Calculated properties

We ran DFT (LDA) on tetragonal lanthanum nickel phosphide LaNi2P2 (#139) and found that its density of states within about 0.2 eV of the Fermi level is 0.366 states/eV per atom.
When trigonal hafnium titanium nitride Hf2TiN3 (#164) is calculated with DFT-PBEsol, the density of states within about 0.2 eV of the Fermi level is 0.336 states/eV per atom, the shear modulus (Hill average) is 179.0 GPa, the Young's modulus (Hill average) is 444.1 GPa, the elastic constant C11 is 511.1 GPa, the elastic constant C12 is 146.6 GPa and the elastic constant C13 is 194.4 GPa.
When beta-tin (+2.4% biaxial (001) strain at constant perpendicular cell length) is calculated with DFT-PBEsol, the density of states within about 0.2 eV of the Fermi level is 0.500 states/eV per atom, the mean Fermi velocity is 12.62 10⁵ m/s, the Drude plasma energy (mean over directions) is 8.952 eV, the Drude plasma energy (in the basal plane) is 9.240 eV, the Drude plasma energy (along c) is 8.346 eV and the resistivity times mean free path, ρλ (mean over directions) is 8.391 10⁻¹⁶ Ω m².
We ran DFT (LDA) on B2 CoAl (Pm-3m) (+2% uniaxial strain along [001], other dimensions held) and found that its density of states within about 0.2 eV of the Fermi level is 0.437 states/eV per atom.
When rock-salt zirconium nitride is calculated with DFT-PBE, the density of states within about 0.2 eV of the Fermi level is 0.335 states/eV per atom and the mean Fermi velocity is 10.19 10⁵ m/s.
When WSi (Pm-3m) is calculated with PW91, the density of states within about 0.2 eV of the Fermi level is 1.100 states/eV per atom.
We ran DFT-PBEsol on TiS (P-6m2) and found that its density of states within about 0.2 eV of the Fermi level is 0.189 states/eV per atom, its mean Fermi velocity is 2.262 10⁵ m/s, its shear modulus (Hill average) is 112.2 GPa, its Young's modulus (Hill average) is 271.7 GPa, its elastic constant C11 is 249.0 GPa and its elastic constant C12 is 87.33 GPa.
When L21 YPd2In is calculated with DFT-PBEsol, the density of states within about 0.2 eV of the Fermi level is 0.500 states/eV per atom, the mean Fermi velocity is 6.639 10⁵ m/s, the shear modulus (Hill average) is 34.45 GPa, the Young's modulus (Hill average) is 94.26 GPa, the elastic constant C11 is 150.8 GPa and the elastic constant C12 is 103.2 GPa.
We ran DFT-r2SCAN on hexagonal intermetallic LaAuSn (#186) (remark: doubtful) and found that its density of states within about 0.2 eV of the Fermi level is 0.132 states/eV per atom.
We ran DFT (LDA) on L10 AuCu (#123) and found that its density of states within about 0.2 eV of the Fermi level is 0.294 states/eV per atom and its mean Fermi velocity is 9.537 10⁵ m/s.
When tetragonal iridium oxide (#136) (biaxially strained by -1.5% in the (100) plane) is calculated with optB88-vdW, the density of states within about 0.2 eV of the Fermi level is 0.503 states/eV per atom, the energy relative to the unstrained cell is 4.923 meV/atom and the mean in-plane stress, positive in tension is -4.896 GPa.
When bcc barium is calculated with DFT-r2SCAN, the density of states within about 0.2 eV of the Fermi level is 1.240 states/eV per atom, the mean Fermi velocity is 3.887 10⁵ m/s, the Drude plasma energy (mean over directions) is 2.893 eV and the resistivity times mean free path, ρλ (mean over directions) is 25.60 10⁻¹⁶ Ω m².
We ran DFT-r2SCAN on cubic intermetallic AuZn (#221) (at the lattice parameters of CuZn) and found that its density of states within about 0.2 eV of the Fermi level is 0.196 states/eV per atom, its mean Fermi velocity is 15.86 10⁵ m/s, its Drude plasma energy (mean over directions) is 10.54 eV and its resistivity times mean free path, ρλ (mean over directions) is 7.278 10⁻¹⁶ Ω m².
We ran DFT-PBEsol on D022 vanadium trialuminide (under 6 GPa) (remark: doubtful) and found that its density of states within about 0.2 eV of the Fermi level is 0.191 states/eV per atom.
When nickeline (nickel arsenide) (#194) (under 2 GPa) is calculated with DFT (LDA), the density of states within about 0.2 eV of the Fermi level is 0.547 states/eV per atom and the mean Fermi velocity is 5.868 10⁵ m/s.
We ran LDA+SOC on orthorhombic intermetallic MoPt (#51) and found that its density of states within about 0.2 eV of the Fermi level is 0.742 states/eV per atom and its mean Fermi velocity is 3.532 10⁵ m/s.
Experimentally, V (Im-3m) has a plasma energy of 5.29 eV (from infrared Drude fit, optical). We ran DFT-PBEsol on bcc vanadium and found that its density of states within about 0.2 eV of the Fermi level is 1.703 states/eV per atom, its mean Fermi velocity is 4.101 10⁵ m/s, its Drude plasma energy (mean over directions) is 8.427 eV and its resistivity times mean free path, ρλ (mean over directions) is 3.375 10⁻¹⁶ Ω m².
When Ti3CdC (Pm-3m) (on the lattice of Ti3AlC) is calculated with DFT-r2SCAN, the density of states within about 0.2 eV of the Fermi level is 0.650 states/eV per atom.
When trigonal hafnium tungsten carbide HfWC (#156) is calculated with DFT-PBE, the density of states within about 0.2 eV of the Fermi level is 0.329 states/eV per atom and the mean Fermi velocity is 2.262 10⁵ m/s.
When Mo3Ag (P4/mmm) is calculated with DFT-PBEsol, the density of states within about 0.2 eV of the Fermi level is 0.789 states/eV per atom and the mean Fermi velocity is 5.435 10⁵ m/s.
When trigonal intermetallic IrRhAl2 (#156) is calculated with DFT-r2SCAN, the density of states within about 0.2 eV of the Fermi level is 0.612 states/eV per atom, the mean Fermi velocity is 5.153 10⁵ m/s, the shear modulus (Hill average) is 70.14 GPa, the Young's modulus (Hill average) is 185.8 GPa, the elastic constant C11 is 308.0 GPa and the elastic constant C12 is 107.6 GPa.
When hexagonal tungsten vanadium nitride WVN2 (#187) (at the lattice parameters of TaVN2) is calculated with r2SCAN+rVV10, the density of states within about 0.2 eV of the Fermi level is 0.498 states/eV per atom and the mean Fermi velocity is 4.359 10⁵ m/s.
We ran WC+SOC on tetragonal intermetallic Ru2RhPt (#139) and found that its density of states within about 0.2 eV of the Fermi level is 1.207 states/eV per atom and its mean Fermi velocity is 4.593 10⁵ m/s.
We ran DFT-r2SCAN on tetragonal intermetallic Ta2AgAl5 (#123) (at the lattice parameters of Ta2CuAl5) and found that its density of states within about 0.2 eV of the Fermi level is 0.481 states/eV per atom.